First-principles data

r2SCAN+rVV10 gives I4/mmm Ba3In2O6(001) on F-43m GaAs(100) a separation work of 0.970 J/m², a shortest nearest-neighbor distance across the interface of 1.94 Å and an interfacial dipole energy of -2.35 eV.

r2SCAN+rVV10 gives P-6m2 WC(10-10) on P63/mcm Ti5Si3(10-10) a separation work of 4.97 J/m², a shortest nearest-neighbor distance across the interface of 1.99 Å and an interfacial contact potential of 1.75 eV.

r2SCAN+rVV10 gives GeS(001) (Pnma) on an InSe(0001) (P6<sub>3</sub>/mmc) substrate a separation work of 0.192 J/m², a shortest nearest-neighbor distance across the interface of 3.34 Å and an interfacial dipole energy of 0.0551 eV.

r2SCAN+rVV10 gives Pt<sub>2</sub>Si(100) (I4/mmm) on a VIr<sub>3</sub>(100) (Pm-3m) substrate a separation work of 4.74 J/m², a shortest nearest-neighbor distance across the interface of 2.34 Å and an interfacial contact potential of 0.141 eV.